First-principles data

Task: estimate the transition-state theory on optB88-vdW//r2SCAN+rVV10 (no better than guessing on published processes) result for the initial uptake of tricarbonyl(trimethylenemethane)ruthenium after the inhibitor 1,2,4-triazole (100 Pa; a layer with a one-molecule gap in each cell wherever it stays) on clean TiN(100) vs. a-SiO2 with 4.1 OH/nm² (precursor gas at 10 Pa) (remark: r2SCAN+rVV10 missed its lab check on sticking probabilities; first steps on ideal surfaces, not a film's selectivity; one patch of a glass that a learned potential made; the reference surface relaxed to a lower form; the slab has a lower form; this approach missed its lab check on selectivity; uptake on TiN(100) may be too low).
Answer: log10 of the uptake rate on TiN(100) over that on SiO2 (150 °C) -8.1